Within r2SCAN, Fe2S3N [Pm] is found to have a ΔH_f of -0.2 eV atom⁻¹.
CoPt3 [Pmmm] was studied in r2SCAN, where its ΔH_f equals -0.1 eV atom⁻¹.
Y2PdSe [R-3m] was studied in HSE06 (remark: doubtful: it includes the strain energy of another functional's geometry), where its ΔH_f equals -1.4 eV atom⁻¹.
An atomically thin sheet of ordered GeSe0.25S0.25Te0.5 was studied in r2SCAN (remark: doubtful: it includes the strain energy of another functional's geometry), where its ΔH_f equals 0.0 eV atom⁻¹.
Sc2Co2Si [C2/c] was studied in r2SCAN, where its ΔH_f equals -0.5 eV atom⁻¹.
Within SCAN, Cd2HgS3 [P3m1] (remark: doubtful: it includes the strain energy of another functional's geometry) is found to have a ΔH_f of -0.6 eV atom⁻¹.
Within r2SCAN, In2Ga2AlAs3Sb2 [Cm] is found to have a ΔH_f of -0.3 eV atom⁻¹.
WFe2Ni [I-4m2] was studied in SOGGA (remark: doubtful: it includes the strain energy of another functional's geometry), where its ΔH_f equals 0.0 eV atom⁻¹.
Within PET-OMat-S (machine-learned potential), VCoAs [Pnma] is found to have a ΔH_f of -0.4 eV atom⁻¹.
La3RuTe [C2/m] was studied in N12 (remark: doubtful: it includes the strain energy of another functional's geometry), where its ΔH_f equals -0.7 eV atom⁻¹.
Within AM05, ZrCr6P4 [P-6m2] (remark: doubtful: it includes the strain energy of another functional's geometry) is found to have a ΔH_f of -0.7 eV atom⁻¹.
PdGaF6 [P-1] was studied in HSE06 (remark: doubtful: it includes the strain energy of another functional's geometry), where its ΔH_f equals -1.9 eV atom⁻¹.